Crystal, Space group, System, Method, Remark, Result
Ge, Fd-3m, "N on Ge's site at the 30° Shockley partial, Burgers vector 1/6⟨112⟩, line along ⟨110⟩, glide plane (111), core structure: glide set, with its core atoms paired along the line, one defect per 16.1 Å of line", HSE06 on r2SCAN geometries, "the same calculation in r2SCAN missed its lab check in Si; the core shifts or is rebuilt, so it depends on the defects' spacing; an electronic state is unsure", "segregation energy to the dislocation with E_F at VBM + 0.11 eV, sign chosen so that positive means attraction 0.88 eV; segregation energy to the dislocation with E_F at VBM + 0.61 eV, sign chosen so that positive means attraction 1.23 eV"
a-InGaZnO (In:Ga:Zn = 3:2:1), -, "O atom (neighbours Ga at 2.08 Å (which has 4 O), In at 2.09 Å (5 O), In at 2.14 Å (5 O), In at 2.50 Å (6 O); 2.47 Å from the defect) at an O vacancy (charge +2; the missing O was bonded to 1 In, 1 Ga and 1 Zn; nearest metals Ga at 2.2 Å, In at 2.5 Å, Zn at 2.6 Å, In at 3.1 Å and Ga at 3.5 Å)", LAK on r2SCAN geometries, such values missed their lab check; a learned potential made the glass, nuclear quadrupole coupling constant C_Q of ¹⁷O 3.64 MHz; asymmetry η_Q of the quadrupole coupling tensor 0.38
alpha-quartz SiO2(10-10) carrying 7.6 vicinal silanols per square nanometre, -, "band of the antisymmetric deformation of CH3 bonded to Si (6 modes per cell) at the reacting site after the step O-H* + SiMe3(NMe2) → O-SiMe3* + HNMe2, cell area 1.3 nm²", r2SCAN+rVV10, not checked against measurements; the product may have lower forms, out-of-plane IR intensity per cell 9.3 km/mol
"GaN(10-10), with one NH2 on each top Ga and one H on each top N", -, "reaction N-H* + AlMe3 → N-AlMe2* + CH4 (first ligand exchange), 0.99 nm² cell", HSE06-D3(BJ)//r2SCAN+rVV10, -, calculated band gap of the thin slab before the reaction step (surface states included) 3.57 eV; slab HOMO energy vs. vacuum before reaction -5.72 eV; E_LUMO of the slab vs. vacuum (before the step) -2.15 eV; calculated thin-slab E_g including surface states after reaction and desorption of any gaseous byproduct 3.23 eV; highest occupied level of the slab relative to the vacuum level after the reaction and removal of any gaseous product -6.16 eV; position of the reacted slab's lowest empty electronic state relative to E_vac after release of any product gas -2.93 eV
regular Zn atom (as a self-trapping site) near the interface of amorphous Al2O3 on amorphous InGaZn4O7, -, "4-coordinated site (all O) in amorphous InGaZn4O7, 0.4 Å away from interface 2", HISS, one site in one model; shallow levels aren't counted, stable defect charge from VBM to CBM of amorphous InGaZn4O7 0.00 e
reaction ZrCpCl3* + SiI3* → ZrCpCl2* + SiClI3* on Si-terminated ZrSi2(021) (axes c < a < b), -, -, rev-vdW-DF2, "the saddle has no imaginary mode on a rigid slab; close to its periodic image, so may depend on the cell's size; a lower path, on which other bonds change too, may exist", Zr-Cl bond length in the transition state (breaking bond) 3.52 angstrom; transition-state Cl–Si distance for the bond being formed 2.30 angstrom; net charge on the adsorbate at the saddle point (Bader partitioning) -0.63 e; ΔZPE‡ (forward) -0.01 eV
CH2CH2OH adsorbed on Ru(0001) precovered with 9.8 O per nm², -, 1.02 nm² cell, optB88-vdW//rev-vdW-DF2, the same calculation in rev-vdW-DF2 missed its lab check on clean surfaces, "E_form (ref. CH4(g), H2O(g), H2(g)) 1.29 eV; adsorption energy difference from the bare surface (positive if weaker) 0.07 eV"
HfOF2 (amorphous), -, "reaction Hf* + 4 F* + 2 SiI4(g) → Hf vacancy + HfF2I2(g) + 2 SiFI3(g) at a top Hf atom (originally bonded to 6 F), 1.39 nm² surface cell", r2SCAN+rVV10, this method missed its lab check on which materials etch; one site of one small amorphous model, net reaction energy per atom removed 2.45 eV
attack of two HF molecules in water that cleaves the Si–N bond of Si(CH2SiH3)(OH)2-NHSiH3 (a molecular model of SiCN), -, "reactants plus 3 explicit H2O, preformed etchant complex conc. 1 M, associative mechanism", ωB97M-V/SMD//B3LYP-D4, this method missed its lab check, "ΔG_RC relative to isolated reactants (T = 25 °C) 20.0 kJ/mol; Gibbs free energy change at 25 °C from the separated reactants to transition state 1 (Si-F bond-forming step) 40.6 kJ/mol; ΔG of the adduct intermediate with respect to the separate reactants at 25 °C -1.4 kJ/mol; Gibbs energy at 25 °C of the second transition state, where the silicon–nitrogen bond breaks, referenced to infinitely separated reactants -0.2 kJ/mol; ΔG of the product complex vs. separated reactants (25 °C) -45.1 kJ/mol"
Mn diffusion along the coincidence interface of Cu(111) with two sheets of 2H-MoS2, -, "surface cell ratio 19:12, misorientation 6.6°, ε1 = -0.2% and ε2 = -0.2% in MoS2", RPBE+D4, the same calculation in r2SCAN missed its lab check; an idealized interface, E_m of the substitutional Mn–Cu vacancy pair along [-101] 0.90 eV; E_m of the substitutional Mn–Cu vacancy pair along [1-21] 0.90 eV; energy barrier for Mn interstitial or interstitialcy migration along [-101] 1.26 eV; energy barrier for Mn interstitial or interstitialcy migration along [1-21] 1.26 eV
one Au adatom on strained Pt(111) (ε_xx = ε_yy = +3%), -, -, transition-state theory on RPBE with PBEsol's prefactor, not checked against measurements, k_hop per path along the easiest direction (T = 25 °C) 3.1e+08 s⁻¹; k_hop per path along the easiest direction (T = 100 °C) 1.8e+09 s⁻¹; k_hop per path along the easiest direction (T = 250 °C) 1.3e+10 s⁻¹; k_hop per path along the easiest direction (T = 400 °C) 3.7e+10 s⁻¹
"indium zinc oxide (amorphous, 1 In per 1 Zn)", -, "In atom (bonded to 6 O at 2.03 to 2.64 Å), quenched structure 6, no defects", r2SCAN with semicore states, "such values missed their lab check, which had only other elements; a learned potential made the glass", ¹¹⁵In NQCC (C_Q) -399 MHz
rock salt AlN with In on 4.17% of the cation sites and Gd on 4.17% of the cation sites, -, "stress-free, one quasi-random Al44In2Gd2N48 cell", r2SCAN+rVV10, this method missed its lab check, energy relative to the wurtzite-type (B4) structure 389.6 meV per formula unit
C2H2/CoSi2(110) with mixed Co/Si termination, -, -, RPBE//rev-vdW-DF2, the same calculation in rev-vdW-DF2 missed its lab check on binding energies, "ΔG of adsorption at 200 °C and a pressure of 10 Pa, harmonic adsorbate model -0.70 eV; ΔG of adsorption at 300 °C and a pressure of 10 Pa, harmonic adsorbate model -0.43 eV; ΔG of adsorption at 400 °C and a pressure of 10 Pa, harmonic adsorbate model -0.17 eV"
wurtzite AlN, #186, "S–Mg complex (SN–MgAl), in the q = 0 charge state", DFT (r2SCAN), -, average net Bader charge of 3 nitrogen atoms at a distance of 2.4 Å from the defect centre -2.36 e; average net Bader charge of 3 aluminum atoms at a distance of 2.8 Å from the defect centre 2.38 e; average net Bader charge of 2 aluminum atoms at a distance of 3.2 Å from the defect centre 2.40 e; Bader charge of one N atom 3.4 Å from the defect center -2.40 e; Bader charge of one N atom 3.7 Å from the defect center -2.42 e; average net Bader charge of 3 aluminum atoms at a distance of 3.7 Å from the defect centre 2.40 e
"indium gallium oxide (amorphous, 2 In per 1 Ga)", -, "In atom (bonded to 6 O at 2.04 to 2.47 Å), quenched structure 6, no defects", LAK on r2SCAN geometries, "such values missed their lab check, which had only other elements; a learned potential made the glass", ¹¹⁵In NQCC (C_Q) 412 MHz
amorphous In-Ga oxide (In:Ga = 1:1), -, "In atom (bonded to 6 O; 3.38 Å from the defect) at an O vacancy holding two H (charge 0; as two H on metals; the missing O was bonded to 3 In and 1 Ga; nearest metals In at 1.9 Å, In at 2.1 Å, Ga at 2.4 Å, In at 2.5 Å and In at 3.9 Å)", DFT (r2SCAN), "such values missed their lab check, which had only other elements; a learned potential made the glass", ¹¹⁵In NQCC (C_Q) 109 MHz; asymmetry η_Q of the quadrupole coupling tensor 0.69
Al2O3 on InGa3Zn2O8 (both amorphous), -, In atom (bonded to 7 O at 2.19 to 2.47 Å; bonded to the added O; 5.4 Å into the amorphous InGa3Zn2O8 from the other interface) at interstitial O (charge -2; 6.5 Å into the amorphous InGa3Zn2O8 from the interface) in a stack, r2SCAN ΔSCF on HSE06 geometries, atoms' shifts narrowly missed their lab check; one small model of the interface; includes a wider rearrangement of the stack; atoms move off their sites, In 3d CLS vs. mean BE inside defect-free a-InGa3Zn2O8 -0.29 eV
the reaction Mo(C6H6)2* → Mo(C6H6)* + C6H6* on Mo(321) precovered with 10.8 O per nm², -, 1.67 nm² cell, harmonic transition-state theory on RPBE//rev-vdW-DF2, "the barrier may be far too high, as the top wasn't joined to the reactant; no saddle, as the path falls straight to the products; may be too fast, as any rise to the separated fragments isn't counted", "log10 of the reactive sticking probability at 300 °C, assuming no blocking by the layer -30.8"
gas-phase reaction Ru(C5Me5)2 → Ru(C5Me5) + C5Me5, -, -, a collision-limit estimate on PBE0-D3(BJ), not checked against measurements, log10 of the upper limit to the high-pressure-limit rate constant (s⁻¹) at 200 °C -41.8; log10 of the upper limit to the high-pressure-limit rate constant (s⁻¹) at 300 °C -30.8; log10 of the upper limit to the high-pressure-limit rate constant (s⁻¹) at 400 °C -23.0
ZrO2 on Al2O3 (both amorphous), -, Zr atom (bonded to 5 O at 1.92 to 2.28 Å; 1.8 Å from the defect's centre; 4.5 Å into the amorphous ZrO2 from the interface) at an O vacancy (charge 0; 5.7 Å into the amorphous ZrO2 from the interface) in a stack, r2SCAN ΔSCF on HSE06 geometries, atoms' shifts narrowly missed their lab check; one small model of the interface; includes a wider rearrangement of the stack, Zr 3d CLS vs. mean BE inside defect-free a-ZrO2 -1.02 eV
AlSb (F-43m) with Be replacing 1.56% of the Al atoms (2.7×10²⁰ cm⁻³), -, "periodic impurity array (q = 0), undoped r2SCAN+rVV10 latt. params., w/o SOC", LAK on r2SCAN geometries, the same calculation in HSE06 missed its lab check, calculated ΔE_g on doping (host-like band edges) -0.018 eV
monoclinic ZrO2(001) surface bearing 7.5 bridging OH groups per nm², -, "etch step *Zr + *OH + HI(g) → *Zr-I + H2O(g) (HI turning OH into H2O), 1.07 nm² surface cell", r2SCAN+rVV10, -, "calculated initial thin-slab band gap including surface states 4.39 eV; calculated band gap of the thin slab at the transition state, including surface states 3.94 eV; calculated band gap E_g of the thin slab after reaction (surface states included, any gas-phase product removed) 2.81 eV"
reaction Ni(tmeda)Cl* → Ni(tmeda)* + Cl* on Al-terminated Ni2Al3(10-11), -, tmeda: tetramethylethylenediamine, rev-vdW-DF2, -, Ni-Cl bond length in the transition state (breaking bond) 3.13 angstrom; magnitude of the TS imaginary frequency with the slab atoms held fixed 62 cm⁻¹; net charge on the adsorbate at the saddle point (Bader partitioning) -2.45 e; ΔZPE‡ (forward) -0.02 eV